Computed values

According to r²SCANh, Li5Sc4NbRh4CdSn5 (I-4) has a calculated band gap of 1.33 eV.
At the r²SCAN+U level, hexagonal molybdenum trifluoride (P6₃22) shows a largest atomic moment of 1.75 μB, a magnetisation of 0.00 T and a lead of parallel spins over the best other order of -16 meV per magnetic atom. When MoF3 (rhombohedral VF3 type, R-3c) is measured, the ordered moment is 3 μB (for Mo, approximate, neutron diffraction).